Calculated properties

cubic perovskite MoPbO3 in No. 221 / rev-vdW-DF2 / volume 12.8 Å³ per atom